DFT results

* trigonal Pb3C2Ge (space group P3m1, no. 156): PET-OMAD-S (machine-learned potential) lowest optical phonon at the zone centre (negative if imaginary) 20.57 cm⁻¹
* trigonal CrVBi2 (space group P-3m1, no. 164): PET-OMat-S (machine-learned potential) lowest optical phonon at the zone centre (negative if imaginary) 92.56 cm⁻¹